{"formula": "surface reaction CCN* → C2* + N* on the Si-terminated MnP-type RhSi(011) surface (axes b < a < c)", "xc": "RPBE//rev-vdW-DF2", "remark": "not checked against measurements", "reaction energy (each species adsorbed separately) [eV]": 1.29}